At the r²SCAN level, Sr₂AgO₃ (space group Immm, orthorhombic) shows an orbital-resolved DOS at EF for Ag 4d (eV⁻¹ per Ag atom) of 0.22, an orbital-resolved DOS at EF for Sr 4d (eV⁻¹ per Sr atom) of 0.009 and an orbital-resolved DOS at EF for O 2p (eV⁻¹ per O atom) of 0.12.
According to r²SCAN, MgFeRh₂ (space group P4/mmm, tetragonal) has an orbital-resolved DOS at EF for Fe 3d (eV⁻¹ per Fe atom) of 0.19 and an orbital-resolved DOS at EF for Rh 4d (eV⁻¹ per Rh atom) of 0.36.